First-principles data

* cubic SnCu3S4 [P-43m]: r²SCAN N(EF) with SOC 0.51 per eV per atom
* tetragonal Sn2Ru2LaB [P4/mmm]: r²SCAN N(EF) with SOC 0.37 per eV per atom
* tetragonal InBiSbO6 [P42nm]: r²SCAN N(EF) with SOC 0.24 per eV per atom
* orthorhombic Ga3PtCa [Cmcm]: r²SCAN N(EF) with SOC 0.24 per eV per atom
* tetragonal InCd2Hf [P4/mmm]: r²SCAN N(EF) with SOC 0.32 per eV per atom
* orthorhombic Hf3CBi [Cmcm]: r²SCAN N(EF) with SOC 0.41 per eV per atom
* monoclinic InAu2Mg [P2/m]: r²SCAN N(EF) with SOC 0.31 per eV per atom
* rhombohedral TaZr4Sc3N8 [R-3m]: r²SCAN N(EF) with SOC 0.28 per eV per atom, E_coh with spin-orbit coupling 6.97 eV/atom
* monoclinic NpCeLa2N4 [P2/m]: r²SCAN N(EF) with SOC 0.50 per eV per atom
* ScCoIr2B [P4/mmm]: r²SCAN N(EF) with SOC 0.28 per eV per atom, E_coh with spin-orbit coupling 6.13 eV/atom
* monoclinic Hf6C3ON2 [C2/m]: r²SCAN N(EF) with SOC 0.22 per eV per atom, E_coh with spin-orbit coupling 7.62 eV/atom
* tetragonal Zn2Ir2Co2TiZr [P-4m2]: r²SCAN N(EF) with SOC 0.28 per eV per atom, E_coh with spin-orbit coupling 4.91 eV/atom
* monoclinic InAu6Cu2 [C2/m]: r²SCAN N(EF) with SOC 0.26 per eV per atom
* Sc5Si2Bi2 [Cmce]: r²SCAN N(EF) with SOC 0.57 per eV per atom
* orthorhombic Pt3Zr2Si4 [Cmce]: r²SCAN N(EF) with SOC 0.33 per eV per atom, E_coh with spin-orbit coupling 5.91 eV/atom
* monoclinic U2CeTl2S6 [C2/m]: r2SCAN+rVV10 N(EF) with SOC 0.36 per eV per atom
* monoclinic Au6MgLi5 [P2/m]: r²SCAN N(EF) with SOC 0.24 per eV per atom
* tetragonal Zn5Ni4Ta [P4/mmm]: r²SCAN N(EF) with SOC 0.49 per eV per atom, E_coh with spin-orbit coupling 3.50 eV/atom
* rhombohedral Rh9WV2 [R-3m]: r²SCAN N(EF) with SOC 0.57 per eV per atom, E_coh with spin-orbit coupling 5.72 eV/atom
* tetragonal Ir6RuV [P4/mmm]: r²SCAN N(EF) with SOC 0.80 per eV per atom, E_coh with spin-orbit coupling 6.39 eV/atom
* trigonal Sn2As2Te5 [P-3m1]: r2SCAN+rVV10 N(EF) with SOC 0.014 per eV per atom
* W2RuIr9 [P4/mmm]: r²SCAN N(EF) with SOC 0.77 per eV per atom, E_coh with spin-orbit coupling 6.77 eV/atom
* orthorhombic SnIn3Au4 [Pmm2]: r²SCAN N(EF) with SOC 0.30 per eV per atom
* monoclinic HgNa4F7 [Cm]: r²SCAN N(EF) with SOC 0.54 per eV per atom
* orthorhombic SnGaIrCa [Cmc21]: r²SCAN N(EF) with SOC 0.41 per eV per atom
* rhombohedral GaNiTe [R-3m]: r2SCAN+rVV10 N(EF) with SOC 0.36 per eV per atom
* tetragonal Ga4Au3RhY2 [P-4m2]: r²SCAN N(EF) with SOC 0.42 per eV per atom
* hexagonal ordered Hf0.5Zr0.5Pd3 [P63/mmc]: r²SCAN N(EF) with SOC 0.17 per eV per atom
* hexagonal CuCaSb [P-6m2]: r²SCAN N(EF) with SOC 0.15 per eV per atom
* tetragonal Pt4NiY2Ge3 [P-4m2]: r²SCAN N(EF) with SOC 0.65 per eV per atom
* Pd3Ag2Au3 [Immm]: r²SCAN N(EF) with SOC 0.23 per eV per atom
* tetragonal SnCuSb2 [I-42d]: r2SCAN+rVV10 N(EF) with SOC 0.50 per eV per atom